compound  system  theory  result
gaseous Sn(NH2)(NMe2)3  -  PBE0-D3(BJ)  shortest Sn-N distance, centre to ligand 2.019 Å; longest Sn–N coordination distance at the Sn center 2.030 Å; central Sn atomic charge from intrinsic atomic orbitals 1.50 e; q(Sn) of the central atom from Bader analysis 2.17 e
gaseous Sn(NMe2)4⁺  doublet, cation of: tetrakis(dimethylamido)tin (TDMASn)  ωB97X-D3(BJ)  shortest central atom–ligand distance d(Sn–N) 1.969 Å; longest centre–ligand distance r$_{max}$(Sn–N) 2.208 Å; smallest angle subtended at tin by two bonded nitrogen atoms 95 °; widest angle at tin between two Sn–N bonds 122 °